Formula  Space group  Case  Functional  Remark  Result
amorphous InGaZnO4 with 6.9 OH per nm²  -  band of the bend of OH bonded to Ga and In (the lower in wavenumber of 2 such; one mode per cell) at the reacting site before the step O-H* + O-SiMe2(NMe2)* → (O)2SiMe2* + HNMe2 (earlier: SiMe2(NMe2)2 binds at O-H and loses NMe2 as HNMe2), 1.2 nm² cell  r2SCAN+rVV10  such values missed their lab check in r2SCAN+rVV10; one small patch, and a learned potential made the glass  harmonic vibrational wavenumber ν̃ 1004 cm^-1
Si–Co–Si-terminated CoSi2(111) dosed from the pristine state to 8.2 adsorbed I per nm²  -  reaction I(g) → I(surface), 1.10 nm² slab cell  rev-vdW-DF2//r2SCAN+rVV10  not checked against measurements  ΔE_r averaged over coverage from 0 to this value -2.31 eV
amorphous ZnSnO3  -  reaction Zn-O + H2 → Zn-H + H-O of one molecule with one Zn-O bond, at one 2.07 Å bond picked as typical, with the attacked Zn bonded to 4 O, and the leaving O to 3 Zn and 1 Sn at angles of 80°, 109° and 125° to the bond  PBE0-D3(BJ) on r2SCAN+rVV10 geometries  barely checked against measurements; a learned potential made the glass; other bonds change too; probably about 0.2 eV too low, to judge by coupled cluster on molecules; the search is unsure in glasses with a metal; reducing the cations instead may be far more favourable; includes the molecule's move from another atom, where it may react more easily; a higher saddle may lie on the way  ΔE‡ relative to the molecule's lowest minimum beside the bond 1.24 eV
gallium zinc oxide (amorphous, 1 Ga per 1 Zn)  -  Ga atom (neighbours O at 1.84, 1.84, 1.85 and 1.95 Å; H at 1.96 Å; nearest metal Zn at 2.84 Å; 1.96 Å from the defect) at an O vacancy with one H 2.5 Å away (charge 0; as H on metal; the missing O was bonded to 1 Ga and 2 Zn; the metals nearest to the vacant site are Ga at 1.6 Å, Zn at 1.7 Å, Zn at 2.3 Å, Ga at 3.2 Å and Ga at 3.4 Å)  LAK on r2SCAN geometries  not checked against measurements; a learned potential made the glass; the isotropic part lacks core polarization; this form is never the stable one in HSE06  isotropic hyperfine parameter for ⁶⁹Ga -20.4 MHz; principal ⁶⁹Ga hyperfine coupling constant of smallest magnitude -16.1 MHz; principal ⁶⁹Ga HFCC (middle in magnitude) -22.2 MHz; ⁶⁹Ga hyperfine principal value (largest in magnitude) -23.1 MHz
aqueous-phase Si–Br bond breaking by F⁻ attack on a SiH2(SiH3)–Br cluster representing silicon after halogen etching  -  microsolvated by 3 extra waters, 1 mol/L etchant, associative route  ωB97M-V/SMD//B3LYP-D4  this method missed its lab check; no saddle was found, so a constrained structure stands in for it  electronic energy of the silicon–bromine bond cleavage transition state (TS2) referenced to the infinitely separated reactants -98.9 kJ mol⁻¹
gas-phase ligand exchange between SiH2I2 and TiCl4 to form SiHClI2 and TiHCl3  -  -  CCSD(T)//ωB97X-D3(BJ)  not checked against measurements; part of the path wasn't followed, so the barrier may be higher; its basis overbinds saddles with such heavy atoms, so the barrier is probably too low  H(TS) − ΣH(isolated reactants) at 298 K for the singlet path 104.8 kJ mol⁻¹
gaseous AlMe2(iPr)  -  name: isopropyldimethylaluminium  binary-encounter-Bethe (BEB) theory on Hartree-Fock orbitals with an ωB97M-V threshold  this method missed its lab check  maximum total ionisation cross section by electron impact 17.5 Å²
lone chromium (Cr) atom on free-standing pristine monolayer 1H-WSe2, lattice stretched 6% in both in-plane directions  -  at its adsorption site  r2SCAN+rVV10  the spin state depends on the k-mesh  Hirshfeld atomic spin moment, Cr 4.36 μ_B; total spin moment M_tot 4 μ_B
indium zinc oxide (amorphous, 2 In per 1 Zn)  -  O atom (bonded to 4 In; 2.57 Å from the defect) at an O vacancy holding two H (charge 0; as two H on metals; the missing O was bonded to 4 In; nearest metals In at 1.9 Å, In at 2.1 Å, In at 2.4 Å, In at 2.6 Å and In at 3.4 Å)  HSE06 on r2SCAN geometries  such values missed their lab check; a learned potential made the glass  electric quadrupole coupling constant C_Q of the O-17 nucleus 1.92 MHz
amorphous In2O3  -  reaction In-O + NH3 → In-NH2 + H-O of one molecule with one In-O bond, at one 2.15 Å bond picked as typical, with the attacked In bonded to 5 O, and the leaving O to 4 In at angles of 99°, 102° and 107° to the bond  PBE0-D3(BJ) on r2SCAN+rVV10 geometries  a learned potential made the glass; the attacked bond doesn't fully break  computed gamma-point energy gap of the simulation cell at the TS geometry 2.45 eV; computed band gap E_g of the simulation cell (Γ point, product) 2.82 eV
alpha-aluminium oxide  No. 167  H–Zn defect pair (H_i–Zn_Al), net magnetization 2 μB (q = +2), 1 μB (q = +1)  HISS  it has rearranged away from the named sites; one vibration describes it poorly; such barriers missed their lab check, and real ones can be far lower  classical barrier for hole capture at charge state +1 (configuration-coordinate diagram) 0.13 eV
WCl5 on the Ge(100)-(2×1):H surface, one H on every dimer atom  -  adsorbed as the whole molecule, 0.78 per square nanometre  r2SCAN+rVV10  not checked against measurements  adsorption energy (negative if bound) -0.90 eV
a Si dangling bond (backed by three C) with added Cl near the interface of Al2O3 on 4H-SiC(0001)  -  0.9 Å into the 4H-SiC from interface 1, the Si face, (0001), of 4H-SiC against Al2O3  HISS  one site in one model; the site was built around H, so may be tight; a lower structure may be missing; not checked against measurements  reaction energy of defect passivation against molecular Cl2, with the Fermi level half the band gap above the 4H-SiC valence band edge (positive if endothermic, negative if exothermic) -1.45 eV; passivation energy ΔE_pass with HCl as precursor and 1/2 H2 as by-product (negative = exothermic), E_F at midgap of 4H-SiC -0.43 eV
the fourth transition state in the aqueous cleavage of the Si-O bond of Si(OH)3-OC2H5 (a cluster model of deposited SiO2) by water  -  3 further explicit waters, in pure water, associative path; at this point: Si-O breaks  ωB97M-V/SMD//B3LYP-D4  -  Si(central)–O(leaving) Wiberg index 0.22; IAO atomic charge at the Si centre 1.91 e; IAO partial charge of the leaving oxygen atom -0.59 e
dissociation step Mo(NH2)(CO)3(ad) → Mo(CO)3(ad) + NH2(ad) on β-Mo2N(001) with mixed Mo/N termination  -  -  harmonic transition-state theory on RPBE//rev-vdW-DF2  a ligand is bound by another atom than usual  log10(k_rev/s⁻¹) at 300 °C, per site at unit coverages 12.7
surface reaction Ti(CH3)Cl3* → TiCl3* + CH3* over Si-terminated C54-phase TiSi2(111) pre-covered by 17.6 Ti atoms per square nanometre  -  slab cell with a surface area of 1.36 nm²  r2SCAN+rVV10//rev-vdW-DF2  the same calculation in rev-vdW-DF2 missed its lab check on clean surfaces' barriers; the program warned about an electronic state; it may split as it lands  energy barrier for the surface reaction from the adsorbed initial state 0.77 eV
ScF3(100) surface at a six-coordinate site  -  ligand transfer F* + BCl3 → Cl* + BFCl2, which hands Cl to a top Sc atom (originally bonded to 6 F), 1.62 nm² slab cell  rev-vdW-DF2//r2SCAN+rVV10  not checked against measurements  reactant adsorption energy before reaction (negative means binding) -0.93 eV; reaction energy at infinite separation of both reactants and products -0.42 eV; reaction energy to the adsorbed products, referenced to the separated reactants, excluding desorption -1.48 eV; energy to desorb the gaseous product 1.05 eV
Langmuir–Hinshelwood step NH3* + Cl* → NH2* + HCl* on the (211) surface of Rh precovered with 5.6 Cl per nm²  -  slab cell with a surface area of 1.07 nm²  optB88-vdW//rev-vdW-DF2  not checked against measurements  reaction energy at infinite separation of the adsorbed species 1.14 eV
densified glassy SiO2 with a single In interstitial  -  ground-state site in each structural model, averaged over models  HSE06 on r2SCAN geometries  not checked against measurements; the glass is a bond-switching model  (+3/+1) charge transition level above the VBM 1.47 eV; (+1/0) charge transition level above the VBM 6.10 eV
Sn substituting for In, with F added, near the a-HfO2/a-In2O3 interface  -  at a depth of 6.6 Å in amorphous In2O3 from interface 1  r²SCAN  one site in one model; one charge is only metastable; the glass itself may hold the carrier; the passivant doesn't stay bonded at the defect; includes a wider rearrangement of the stack; involves a charge at which the stack's own anions bond to each other; the same calculation in HSE06 missed its lab check  ε(+2/+1) − E_VBM, a-In2O3 1.59 eV
bare Au(111) surface  -  C atom (in C2H6Al; bonded to 3 H and Al; one of 2 alike) of the adsorbed product of the step AlMe3 → AlMe2* + Me*, adsorption density 0.86 nm⁻²  r2SCAN on r2SCAN+rVV10 geometries  the real surface's full reconstruction is left out; the product may have lower forms  atoms-in-molecules (AIM) charge on C in the ground state -0.73 e; Bader charge on core-ionised C, counting the hole's positive charge -1.37 e; Bader electron gain ΔN of the adsorbate in response to core ionization (overestimates the transferred charge) 0.39
Ni(Me-amd)2/SiH4 thermal ALD of Ni on Ni(111)  -  doses: 10 Pa for 2 s then 100 Pa for 10 s, with 5 s purges, Me-amd: N,N'-dimethylacetamidinate  a mean-field microkinetic model on RPBE//rev-vdW-DF2 (worse than guessing on published processes)  this model missed its lab check; the model has no sink for the precursor's carbon, so any that stays limits growth; no growth of Ni, with solid Si favoured; that may be false, as this functional puts deposition too far uphill  net Ni deposition per ALD cycle at 100 °C 0.00 atoms/nm²; net Ni deposition per ALD cycle at 200 °C 0.00 atoms/nm²; net Ni deposition per ALD cycle at 300 °C 0.00 atoms/nm²; net Ni deposition per ALD cycle at 400 °C 0.00 atoms/nm²
an N vacancy near the interface of SiO2 on the polar faces of Al0.25Ga0.75N  -  0.7 Å into the Al0.25Ga0.75N from interface 2, the N face, (000-1), of Al0.25Ga0.75N against SiO2, at a site bonded to 1 Al + 2 Ga + 1 Si  HSE  one site in one model; the defect moves or rebonds away from this site  integrated spin density in charge state +3 0.00 μ_B; shortest Si–Ga separation across the vacancy, charge state +3 3.03 Å
rock salt Al0.75Sc0.25N with C on 4.17% of the anion sites and O on 4.17% of the anion sites  -  fully relaxed, single Al36Sc12C2N44O2 SQS  GGA-PBEsol  the same calculation in r2SCAN+rVV10 missed its lab check  relative energy with respect to the wurtzite phase 91.2 meV per formula unit